When Mn6Al19Ga in Cm is calculated with PBEsol+DMFT, the maximum dynamically screened moment of a d shell in the paramagnetic state is 1.095 μ_B and the largest instantaneous d-electron local moment is 2.183 μ_B.
We ran PBEsol+DMFT on the (010) surface plane of Cs1 S1 Se2 V1 in P-1, triclinic (13.1 Å slab) and found that its maximum dynamically screened moment of a d shell in the paramagnetic state is 1.428 μ_B and its largest instantaneous d-electron local moment is 2.171 μ_B.
When Ni5 Si1 in Cmmm, orthorhombic is calculated with PBEsol+DMFT, the maximum dynamically screened moment of a d shell in the paramagnetic state is 0.153 μ_B, the largest instantaneous d-electron local moment is 1.015 μ_B and the quasiparticle mass enhancement 1/Z is 1.654.
We ran PBEsol+DMFT on TiMn4Te4 in I4/m and found that its maximum dynamically screened moment of a d shell in the paramagnetic state is 2.600 μ_B and its largest instantaneous d-electron local moment is 3.046 μ_B.